{"formula": "Ag2ZnSiSSe3", "sg": "Cm, No. 8", "case": "-2.4% biaxial strain in (100), no Poisson relaxation", "xc": "HSE06 hybrid DFT", "mean distance to the nearest neighbour [Å]": 2.303, "shortest distance from Se to its first shell of neighbours [Å]": 2.264, "longest distance from Se to its first shell of neighbours [Å]": 2.631}
{"formula": "SnGe3C2", "sg": "P3m1, No. 156", "xc": "DFT-LDA", "lowest optical phonon at the zone centre (negative if imaginary) [cm⁻¹]": 70.87}
{"formula": "Cs2Na2OAt2", "sg": "I4/mmm, No. 139", "xc": "HSE06 hybrid DFT", "theoretical band gap [eV]": 2.36}
{"formula": "Mg2SeTe", "sg": "I-42d, No. 122", "case": "at a pressure of 4.5 GPa", "xc": "HSE06 hybrid DFT", "theoretical band gap [eV]": 3.59}
{"formula": "anti-CdI2-type Ta2C", "xc": "WC", "density of states within about 0.2 eV of the Fermi level [states/eV per atom]": 0.246}
{"formula": "Zr5CN4", "sg": "P-6m2, No. 187", "xc": "MACE-MPA-0 (machine-learned potential)", "remark": "without LO-TO splitting", "top optical phonon [cm⁻¹]": 498}
{"formula": "AuCu4InSn2", "sg": "Pmm2", "xc": "MS-B86bl", "remark": "doubtful: it includes the strain energy of another functional's geometry", "energy of formation [eV per atom]": 0.03}
{"formula": "Zr8Pt2AgAu", "sg": "I4/mmm, No. 139", "xc": "MACE-MPA-0 (machine-learned potential)", "lowest optical phonon at the zone centre (negative if imaginary) [cm⁻¹]": 51.71}
{"formula": "Ta2Ti3Ir", "sg": "R-3m, No. 166", "xc": "SevenNet-0 (machine-learned potential)", "energy of formation [eV per atom]": -0.30}
{"formula": "ZrNb3C4", "sg": "I4/mmm", "xc": "r2SCAN meta-GGA", "resistivity at 300 K [μΩ cm]": 30.3}
{"formula": "ZnTe", "sg": "P6_3mc, No. 186", "case": "at a pressure of 1 GPa", "xc": "Stillinger-Weber (force field)", "lowest optical phonon at the zone centre (negative if imaginary) [cm⁻¹]": 27.61}
{"formula": "GdCoSi3", "sg": "Fmm2, No. 42", "xc": "r2SCAN meta-GGA", "net moment [μB per atom]": 1.39}
{"formula": "TiTaNi2Al4", "sg": "Pmm2, No. 25", "xc": "optPBE-vdW", "volume [Å³ per atom]": 14.7}
{"formula": "Mg2Zn3Se3Te2", "sg": "Cm, No. 8", "xc": "r2SCAN meta-GGA", "volume [Å³ per atom]": 26.6}
{"formula": "ScIrSn", "sg": "F-43m", "xc": "DFT-LDA", "density of states within about 0.2 eV of the Fermi level [states/eV per atom]": 1.155, "mean Fermi velocity [10⁵ m/s]": 3.164, "shear modulus (Hill average) [GPa]": 38.57, "Young's modulus (Hill average) [GPa]": 105.8, "elastic constant C11 [GPa]": 202.2, "elastic constant C12 [GPa]": 104.8}
{"formula": "PdInSn", "sg": "F-43m, No. 216", "xc": "rev-vdW-DF2", "bulk modulus [GPa]": 81}
{"formula": "Cd2Zn3S3Se2", "sg": "Imm2, No. 44", "case": "biaxially strained by +3% in the (010) plane", "xc": "r2SCAN meta-GGA", "energy relative to the unstrained cell [meV/atom]": 14.60, "mean in-plane stress, positive in tension [GPa]": 3.333}
{"formula": "MoGeSi", "sg": "F222", "xc": "SevenNet-l3i5 (machine-learned potential)", "lowest optical phonon at the zone centre (negative if imaginary) [cm⁻¹]": 91.61}
{"formula": "InGaAl2N4", "sg": "P-42m, No. 111", "case": "+2% biaxial strain in (001), no Poisson relaxation", "xc": "vdW-DF", "energy relative to the unstrained cell [meV/atom]": 9.628, "mean in-plane stress, positive in tension [GPa]": 5.859}
{"formula": "YCo2SiP", "sg": "I4mm, No. 107", "xc": "r²SCAN+rVV10", "energy of formation [eV per atom]": -0.96}
{"formula": "Ba3La", "sg": "Cmmm", "xc": "MS1", "energy of formation [eV per atom]": 0.14}
{"formula": "pyrite PtN2", "case": "biaxially strained by +2.4% in the (001) plane", "xc": "DFT-LDA", "theoretical band gap [eV]": 1.05}
{"formula": "Li2CdGeS2Se2", "sg": "C2, No. 5", "xc": "MS-PBEl", "volume [Å³ per atom]": 23.4}
{"formula": "WRh", "sg": "Pmma, No. 51", "case": "biaxially strained by -1.2% in the (010) plane", "xc": "PET-OMat-S (machine-learned potential)", "remark": "without LO-TO splitting", "top optical phonon [cm⁻¹]": 231}